First-principles data

Compound; Space group; Case; Theory; Remark; Result; experiment
triclinic potassium iodate; -; Si(I) (site 4 of 4), 25% Si; PBE+D3(BJ); doubtful; "net spin moment of the cell 0.000 μB; largest spin moment on one atom 0.000 μB"; -
CdI2-type tin diselenide; -; two-dimensional (2D) nanosheet, 2 layers; HSE06@PBE; -; computed band gap 1.2 eV; bulk SnSe2 (P-3m1): band gap = 1.02 eV
PtTe2; -; P substituting for Te in a sheet, 4.17% P; GGA-PBE; -; "net spin moment of the cell 1 μB; largest spin moment on one atom 0.137 μB"; -
B2NP; P3m1; (11-20) surface, 8.7 Å film; HSE; -; computed band gap 1.7 eV; -